DFT results

Within r2SCAN, a neutral Sr interstitial in Sr6AuN (space group C2/m) (32-atom cell, from the pure elements) is found to have a ΔEf of 1.7 eV. V_Al[0] (site 4 of 4) in ordered Ga₀.₃₇₅Al₀.₆₂₅As (space group Cm) (supercell size: 32 atoms, reference: pure elements) was studied in LDA (remark: doubtful: it includes the strain energy of another functional's geometry), where its ΔEf equals 4.1 eV. Within WC, Liᵢ[0] in Cs₃MnH₅ (space group I4/mcm) (supercell size: 36 atoms, reference: pure elements) (remark: doubtful: it includes the strain energy of another functional's geometry) is found to have a ΔEf of 0.2 eV. Hf_Se[0] (site 3 of 5) in Hf₄TaSe₁₀ (space group P-3m1) (supercell size: 45 atoms, reference: pure elements) was studied in HSE06+D3(BJ) (remark: doubtful: it includes the strain energy of another functional's geometry), where its ΔEf equals 4.6 eV. V_Ge[0] in wurtzite-stannite Cu₂MnGeS₄ (supercell size: 32 atoms, reference: pure elements) was studied in vdW-DF (remark: doubtful: it includes the strain energy of another functional's geometry), where its ΔEf equals 1.8 eV. Within PET-OMAD-S (machine-learned potential), V_Cu[0] in LaRhCuZn (space group R3m) (supercell size: 32 atoms, reference: pure elements) is found to have a ΔEf of 0.3 eV. Se_S[0] in ordered ZnS₀.₂₅Se₀.₂₅Te₀.₅ (space group Pmm2) (supercell size: 32 atoms, reference: pure elements) was studied in PBEsol, where its ΔEf equals 0.2 eV. V_C[0] (site 1 of 3) in Ti₃Nb₂Al₂C₃ (space group R3m) (supercell size: 40 atoms, reference: pure elements) was studied in PET-MAD-S 1.6 (machine-learned potential), where its ΔEf equals 2.7 eV. Within BEEF-vdW, a neutral Mn vacancy in Mg3MnN3 (space group Cmcm) (28-atom cell, from the pure elements) (remark: doubtful: it includes the strain energy of another functional's geometry) is found to have a ΔEf of 4.3 eV. Within r²SCAN+SOC, Mg_Al[0] in Mg₂Ir₅AlB₂ (space group P4/mbm) (supercell size: 40 atoms, reference: pure elements) is found to have a ΔEf of 1.7 eV. V_Ni[0] in Nb₃Ni (space group Pm-3n) (nickel-rich, 32 atoms/cell) was studied in PBEsol, where its ΔEf equals 3.4 eV. Within MACE-MPA-0 (machine-learned potential), a neutral Pt interstitial in TiPtS4 (space group P-3m1) (24-atom cell, from the pure elements) (remark: doubtful: it includes the strain energy of another functional's geometry) is found to have a ΔEf of 0.5 eV. Within PBEsol, a neutral C interstitial in La2Zn5Al3 (space group P-4m2) (30-atom cell, from the pure elements) is found to have a ΔEf of 1.4 eV. Hᵢ[0] in Ta₂V₂CN₃ (space group P3m1) (supercell size: 32 atoms, reference: pure elements) was studied in vdW-DF2 (remark: doubtful: it includes the strain energy of another functional's geometry), where its ΔEf equals 0.0 eV. Nᵢ[0] in RhBi₄ (space group C2/m) (rhodium-rich, 30 atoms/cell) was studied in optPBE-vdW (remark: doubtful: it includes the strain energy of another functional's geometry), where its ΔEf equals 2.0 eV. Within r2SCAN, a neutral La interstitial in La2Pt3AuAl4 (space group P-4m2) (40-atom cell, from the pure elements) is found to have a ΔEf of 1.9 eV. Within SOGGA, a neutral F vacancy (site 2 of 3) in a sheet of MgV2O2F8 (26-atom cell, from the pure elements) (remark: doubtful: it includes the strain energy of another functional's geometry) is found to have a ΔEf of 3.7 eV. Within PET-MAD-S 1.6 (machine-learned potential), a neutral In-on-As antisite (site 2 of 4) in InGa3As4 (space group P3m1) (32-atom cell, from the pure elements) is found to have a ΔEf of 2.3 eV. V_Se[0] in YInSe₃ (space group R-3) (supercell size: 30 atoms, reference: pure elements) was studied in r²SCAN+D3(BJ), where its ΔEf equals 2.6 eV. A neutral Pb vacancy (next to 1 Se and 5 Te) in Pb2CdSeTe2 (space group C2/m) (36-atom cell, from the pure elements) was studied in r²SCAN+rVV10 (remark: doubtful), where its ΔEf equals 2.0 eV. A neutral P-on-In antisite (site 2 of 2) in In3AlP2As2 (space group C2) (32-atom cell, from the pure elements) was studied in PBEsol, where its ΔEf equals 2.1 eV. Within HSE06, V_Sb[0] (site 1 of 3) in In₅SnSb₃Te (space group P1) (supercell size: 30 atoms, reference: pure elements) (remark: doubtful: it includes the strain energy of another functional's geometry) is found to have a ΔEf of 2.5 eV. Within PBEsol, V_O[0] (3-fold site) in Na₂ScCrO₄ (space group P2/m) (supercell size: 32 atoms, reference: pure elements) is found to have a ΔEf of 5.6 eV. V_Se[0] (site 5 of 8) in WMo₂VSe₈ (space group P3m1) (supercell size: 36 atoms, reference: pure elements) was studied in rVV10, where its ΔEf equals 2.8 eV.